DFT results

wurtzite GaN, Fe-for-Ga substitution neighboring a Mg-for-Ga substitution, -1 charge state, S = 5/2, symmetry close to Cs
functional: r2SCAN on HSE06 geometries
total iron spin population: 3.98 electrons
total gallium spin population: 0.12 electrons
total magnesium spin population: 0.01 electrons
total nitrogen spin population: 0.89 electrons

zircon-type HfSiO4, Fe-for-Hf substitution, spin-2 defect with charge -2, near-D2d geometry
functional: DD-PBE0 on HSE06 geometries
total iron spin population: 3.77 electrons
total hafnium spin population: 0.01 electrons
total oxygen spin population: 0.21 electrons
total silicon spin population: 0.01 electrons